Calculations on gaseous FeH⁻ (quintet, anion of: iron monohydride) with ωB97X-D3(BJ) yield a Fe partial atomic charge (Hirshfeld) of -0.73 e, a H partial atomic charge (Hirshfeld) of -0.27 e, a Hirshfeld Nα − Nβ for the Fe atom of 3.92 and a Hirshfeld Nα − Nβ for the H atom of 0.08.
With PBEsol on HSE06 geometries, we obtain for Ti at an interstitial site in gallium nitride (GaN) (net charge +3, electron spin 1/2, roughly Cs local symmetry) an integrated spin density summed over all Ga sites of 0.11 electrons, an integrated spin density summed over all N sites of 0.14 electrons and an integrated spin density summed over all Ti sites of 0.75 electrons.
Calculations on orthorhombic Hf0.5Zr0.5O2 (space group Pbca, antipolar) (polar-phase (001) in-plane lattice, ε∥ = +2%, this phase in its lowest-energy epitaxial orientation, single quasirandom Hf16Zr16O64 supercell) with DFT-LDA (remark: not checked against measurements) yield a short lattice constant of the pseudocubic cell of 4.886 angstrom, a pseudocubic lattice parameter bpc, with apc ≤ bpc ≤ cpc of 5.097 angstrom and a length of the longest pseudocubic cell edge of 5.302 angstrom.
With transition-state theory on r²SCAN+rVV10 (no better than guessing on published processes), we obtain for the initial uptake of HfCl4 after the inhibitor trimethoxy(propyl)silane (100 Pa; a full layer wherever it stays) on model native CuO_x surface (Cu2O(100), 5.6 bridge-bonded OH per nm²) relative to an amorphous SiO2 surface (4.1 OH per nm²) (10 Pa precursor partial pressure) (remark: this method missed its lab check on sticking probabilities; first steps on ideal surfaces, not a film's selectivity; one patch of a glass that a learned potential made; the slab has a lower form; this approach missed its lab check on selectivity) a decades of uptake selectivity, oxidised Cu over SiO2, at 150 °C of 0.0, a decades of uptake selectivity, oxidised Cu over SiO2, at 250 °C of 0.0 and a decades of uptake selectivity, oxidised Cu over SiO2, at 350 °C of 0.0.
Calculations on V_O with H and F added, near the amorphous SiO2/amorphous InGaZnO4 interface (within non-crystalline InGaZnO4, 1.3 Å from interface no. 1) with hybrid DFT (HSE06) (remark: one site in one model; a lower structure may be missing; not checked against measurements) yield a binding energy (positive if bound) relative to a free H atom and a free F atom (charge +2 before and after) of 7.90 eV, a binding energy (positive if bound) relative to a free H atom and a free F atom (Fermi level at the VBM of amorphous InGaZnO4) of 7.90 eV, a binding energy (positive if bound) relative to a free H atom and a free F atom (Fermi level at mid-gap of amorphous InGaZnO4) of 7.90 eV and a binding energy (positive if bound) relative to a free H atom and a free F atom (Fermi level at the CBM of amorphous InGaZnO4) of 7.90 eV.
With LAK on r²SCAN geometries, we obtain for an O atom (bonded to 1 In, 1 Ga and 2 Zn; 3.73 Å from the defect) at interstitial H (charge -1; as H on metal; nearest metals Zn at 1.7 Å, Zn at 1.7 Å, Ga at 2.5 Å, Zn at 3.0 Å and Ga at 3.2 Å) in amorphous mixed oxide of indium, gallium and zinc in the atomic proportions 1:1:2 (remark: such values missed their lab check; a learned potential made the glass; usually not the lowest form at this charge; the sign means little, as η is near 1) a ¹⁷O QCC (C_Q) of 4.09 MHz.
With scalar-relativistic LDA, we obtain for a neutral Li atom interacting with a neutral Ca atom in vacuum (lowest electronic state found, relative to the separated-atom limit) (remark: not checked against measurements) an E_int at R = 0.3 Å of 668.9 eV, an E_int at R = 0.35 Å of 467.9 eV, an E_int at R = 0.4 Å of 335.8 eV, an E_int at R = 0.45 Å of 247.5 eV, an E_int at R = 0.5 Å of 187.5 eV and an E_int at R = 0.6 Å of 116.5 eV.
With PBEsol ΔSCF on r²SCAN+rVV10 geometries, we obtain for an O atom (bonded to C, and to Al and Ru of the surface) of intact adsorbed CF3COOH on clean RuAl(110) (adsorbate coverage of 1.00 per nm²) (remark: not checked against measurements) a chemical shift of the oxygen 1s binding energy relative to oxygen bonded to carbon in CF3COOH vapour, corrected by adding the work function of the adsorbate-free surface of -3.13 eV.
Calculations on cleavage along a (111) plane doped with P at Al sites in Al (Fm-3m, #225) (1 P per 4 primitive in-plane unit cells (planar density 3.63 × 10¹⁴ cm⁻²), electrically neutral cell, cleaved between layers initially 2.30 Å apart, P on the relaxed fracture surface) with DFT (r2SCAN) yield a net Bader charge of phosphorus of -2.11 e, a shortest phosphorus-aluminum distance of 2.378 angstrom and a signed perpendicular distance Δz of P above the outermost atom of the host of 0.35 angstrom.
Calculations on N occupying the oxygen site in underdense a-InGaZnO4 (ρ = 4.75 g cm⁻³) (O site, original bond lengths Ga–O 1.88 Å, Zn–O 2.01 Å, In–O 2.26 and 2.45 Å) with HISS (remark: a learned potential made the glass; not checked against measurements, and a related check on crystals missed; a single hole may be bound too weakly; one site in one model) yield an effective electron correlation energy (U) of -0.41 eV.
With r²SCAN+rVV10, we obtain for a free-standing (011) slab of polar orthorhombic (Pca21) ZrO2 with 7 cation layers (without surface passivation, polar axis along [001]) (remark: not checked against measurements; it may have no barrier to the lower form; only metastable) an average bond length d_avg in cation layer 7 counted from the face on the positive side of the polarization of 2.093 angstrom.
Calculations on Ca-doped tetragonal (P42/nmc) Hf0.5Zr0.5O2 with Ca on 6.25% of cation sites and compensating vacancies on 3.12% of O sites (polar-phase (111) in-plane lattice, ε∥ = -2%, this phase in its lowest-energy epitaxial orientation, single quasirandom Hf15Zr15Ca2O62 supercell) with DFT (r2SCAN) (remark: not checked against measurements; the tetragonal cell is distorted, and is tetragonal only on average) yield a short lattice constant of the pseudocubic cell of 5.094 angstrom, a pseudocubic lattice parameter bpc, with apc ≤ bpc ≤ cpc of 5.122 angstrom and a length of the longest pseudocubic cell edge of 5.149 angstrom.